rhodium aluminide [Pm-3m], C atoms dispersed at random in the lattice interstices, 11.8 per 100 lattice sites; r²SCAN on PBEsol geometries (remark: a cell changed shape, which a film might not allow; not fully relaxed); Fermi-level DOS per atom 0.32 states/(eV atom)
gas-phase electron-impact dissociative ionization e + Mn2(CO)10 → Mn(CO)5⁺ + Mn(CO)5 + 2e; PBE0-D3(BJ)//ωB97X-D3(BJ) (remark: the double hybrid and the other functionals disagree); thermochemical reaction threshold ΔE(0 K) 9.20 eV
an O vacancy with added 2 F near the interface of SiO2 on the polar faces of 4H-SiC, 0.9 Å into the amorphous SiO2 from interface 1, the Si face, (0001), of 4H-SiC against SiO2; r2SCAN meta-GGA (remark: one site in one model; not checked against measurements); binding energy (positive if bound) relative to 2 separate atoms of interstitial F 3.2 Å into the amorphous SiO2 (Fermi level at the VBM of 4H-SiC) 7.36 eV; binding energy (positive if bound) relative to 2 separate atoms of interstitial F 3.2 Å into the amorphous SiO2 (Fermi level at mid-gap of 4H-SiC) 4.76 eV; binding energy (positive if bound) relative to 2 separate atoms of interstitial F 3.2 Å into the amorphous SiO2 (Fermi level at the CBM of 4H-SiC) 2.15 eV
amorphous indium-zinc oxide (1:3 In:Zn), O atom (neighbours Zn at 1.94 Å (which has 4 O), Zn at 1.98 Å (4 O), Zn at 1.99 Å (5 O), Zn at 2.15 Å (4 O); 3.55 Å from the defect) at an O vacancy (charge 0; the missing O was bonded to 4 Zn; nearest metals Zn at 1.5 Å, Zn at 1.9 Å, Zn at 2.2 Å, Zn at 2.3 Å and Zn at 3.3 Å), 1 eV broadening, energy scale calibrated to ZnO's measured peak; LAK with a full core hole on r²SCAN geometries (remark: such values missed their lab check; a learned potential made the glass; includes a lasting rearrangement of the glass); O K-edge absorption threshold (taken at a cross-section of 0.25 Mb) 531.73 eV; O K-edge XAS centroid (528–548 eV) 538.33 eV; energy position of peak 1 of 3 in the O K-edge X-ray absorption near-edge structure 534.1 eV; O K-edge absorption peak energy (2nd of 3 peaks) 537.3 eV; O K-edge photoabsorption peak location (no. 3 of 3) 544.6 eV
freestanding (111) membrane of 5 cation layers taken from the rhombohedral R3 polymorph of HfO2, indexed on a 5.1 × 5.1 × 5.1 Å cell, with 2 H2O taken up on each face per 44 Å² cell, faces named by its polarization as cut; r²SCAN+rVV10 (remark: not checked against measurements; the film left that phase as it relaxed, and what it became depends on the search); average bond length in cation layer 1 from the positive polar surface 2.100 Å; average bond length in cation layer 2 from the positive polar surface 2.099 Å; average bond length in cation layer 3 from the positive polar surface 2.102 Å; average bond length in cation layer 4 from the positive polar surface 2.099 Å; average bond length in cation layer 5 from the positive polar surface 2.100 Å
Ru(0001) (clean surface), H2O adsorbed on a full inhibitor layer of butylamine (bound by BuNH2 → C4H10N* + ½ H2; 2.5 per nm²), 1.57 nm² cell; optB88-vdW//r²SCAN+rVV10 (remark: r2SCAN+rVV10 missed its lab check on layers' densities and losses); molecular E_ads, negative for exothermic adsorption -0.65 eV
an extra Cu atom in amorphous Si4O5N2, charge +1, mean over cells; r2SCAN meta-GGA (remark: a learned potential made the glass); Q_Bader(Cu) at the initial minimum of the migration path 0.61 e; M_tot (initial state of migration) 0 Bohr magnetons; d_NN(Cu) in the initial state of migration 1.88 Å; lattice strain energy of the amorphous network before the migration jump 0.70 eV
gas-phase dissociation Sn(OH)(dmamp)⁺ → Sn(OH) + dmamp⁺ (rearranged), dmamp: 1-dimethylamino-2-methyl-2-propoxo; ωB97M-V//ωB97X-D3(BJ) (remark: not checked against measurements); dissociation energy D_0 1.07 eV